Calculated properties

r²SCAN on HSE06 geometries run on wurtzite gallium nitride (space group P6_3mc), complex formed by Ge at the Ga position and Mn at the Ga position, charge 0, spin 5/2, about C1 symmetry, nucleus: Ga with 4 N at 1.91 to 1.96 Å, 3.18 Å from the atom with the most spin, the lower in isotropic coupling's size of 2 such (remark: the isotropic part lacks core polarization; in a test radical the isotropic part was over 25% off the all-electron value) finished: isotropic ⁶⁹Ga hyperfine coupling a = 10.3 MHz, axial ⁶⁹Ga hyperfine coupling b (A∥ = a + 2b) = 0.62 MHz